DFT results

| Crystal | Case | Functional | Remark | Etch product desorption energy [eV] |
|---|---|---|---|---|
| CaF$_2$(111) | reaction Ca(acac)* + F* → Ca vacancy + CaF(acac)(g) at a top Ca atom (originally bonded to 7 F), simulation cell with a 1.52 nm² cross-section parallel to the surface | HSE06-D3(BJ)//r²SCAN+rVV10 | not checked against measurements | 5.45 |
| fivefold site of GaF$_3$(01$\bar{1}$2) | reaction Ga(HCOO)* + 2 F* → Ga vacancy + GaF2(HCOO)(g) at a top Ga atom (originally bonded to 5 F), simulation cell with a 2.01 nm² cross-section parallel to the surface | r²SCAN+rVV10 | not checked against measurements | 5.43 |
| SnF4(001) | reaction Sn(SCH3)3* + F* → Sn vacancy + SnF(SCH3)3(g) at a top Sn atom (originally bonded to 6 F), 1.65 nm² cell | HSE06-D3(BJ)//r²SCAN+rVV10 | not checked against measurements; a state may be metastable | 3.55 |
| five-coordinate site of α-AlF$_3$(01$\bar{1}$2) | reaction Al(NH3)* + 3 F* → Al vacancy + AlF3(NH3)(g) at a top Al atom (originally bonded to 5 F), simulation cell with a 1.92 nm² cross-section parallel to the surface | HSE06-D3(BJ)//r²SCAN+rVV10 | not checked against measurements | 5.81 |
| LaF3(0001) | reaction La(HCOO)3* → La vacancy + La(HCOO)3(g) at a top La atom (originally bonded to 9 F), 1.33 nm² cell | RPBE//r²SCAN+rVV10 | not checked against measurements | 2.29 |
| clean (111) surface of bixbyite In$_2$O$_3$ | reaction InCl3(CH3CN)* + 3 H* (on O) → In vacancy holding 3 H + InCl3(CH3CN)(g) at a top In atom (originally bonded to 5 O), simulation cell with a 1.78 nm² cross-section parallel to the surface | ωB97M-V//r²SCAN+rVV10 | not checked against measurements; a state may be metastable; the last uptake includes an O atom's return to its site | 2.93 |
| ZrF$_4$ (β polymorph), (100) surface | reaction Zr(py)* + 4 F* → Zr vacancy + ZrF4(py)(g) (py = pyridine) at a top Zr atom (originally bonded to 6 F), simulation cell with a 1.54 nm² cross-section parallel to the surface | RPBE//r²SCAN+rVV10 | not checked against measurements | 0.45 |
| MgCl$_2$(10$\bar{1}$4) | reaction Mg(OH)* + Cl* → Mg vacancy + MgCl(OH)(g) at a top Mg atom (originally bonded to 5 Cl), simulation cell with a 1.56 nm² cross-section parallel to the surface | r²SCAN+rVV10 | not checked against measurements | 4.24 |
| surface-fluorinated monoclinic ZrO$_2$($\bar{1}$11) (F coverage: 18.0 atoms/nm²) | reaction Zr(NMe2)4* → Zr vacancy + Zr(NMe2)4(g) at a top Zr atom (originally bonded to already come out onto the surface, 6.4 Å from its site, and has 6 F), rebuilt surface structure, A$_{cell}$ = 1.33 nm² | r²SCAN+rVV10 | not checked against measurements; a state may be metastable; includes a rearrangement of the surface; the surface has many rebuilt forms, and lower ones may exist; the surface is metastable, as it has a lower form | 3.49 |
| HfF$_4$(100) | reaction Hf(OCH3)2* + 2 F* → Hf vacancy + HfF2(OCH3)2(g) at a top Hf atom (originally bonded to 6 F), simulation cell with a 1.52 nm² cross-section parallel to the surface | RPBE//r²SCAN+rVV10 | not checked against measurements; a state may be metastable | 1.04 |
| LiF(100) | reaction Li(hfac)* → Li vacancy + Li(hfac)(g) at a top Li atom (originally bonded to 5 F), simulation cell with a 1.18 nm² cross-section parallel to the surface | rev-vdW-DF2//r²SCAN+rVV10 | not checked against measurements | 2.08 |
| clean (10$\bar{1}$0)-oriented slab of wurtzite ZnO | reaction Zn(CF3COO)2* + 2 H* (on O) → Zn vacancy holding 2 H + Zn(CF3COO)2(g) at a top Zn atom (originally bonded to 3 O), simulation cell with a 1.34 nm² cross-section parallel to the surface | HSE06-D3(BJ)//r²SCAN+rVV10 | not checked against measurements; a state may be metastable | 4.18 |